| formula | symmetry | method | result |
|---|---|---|---|
| tetragonal scheelite LuNbO$_4$ | - | r2SCAN | density ρ 7.73 g/cm3; energy above the convex hull of competing phases -102 meV/atom; atomization energy per atom 7.11 eV/atom |
| GaTa4Te4S4 | F-43m | PBE | density ρ 7.24 g/cm3; energy above the convex hull of competing phases 13 meV/atom; atomization energy per atom 5.09 eV/atom; density of states at the Fermi level 0.96 per eV per atom |
| Ta$_4$NbB$_4$ | Immm | PBE | density ρ 13.02 g/cm3; energy above the convex hull of competing phases 24 meV/atom; atomization energy per atom 7.88 eV/atom; density of states at the Fermi level 0.27 per eV per atom |
| Ca$_3$InSb$_3$ | Pnma | r2SCAN | density ρ 4.59 g/cm3; energy above the convex hull of competing phases -4 meV/atom; atomization energy per atom 3.33 eV/atom |